DFT results

## InGaAl2P4 (space group P3m1), (11-20) surface, 7.8 Å film
SCAN results
E_vac − E_CBM: 3.76 eV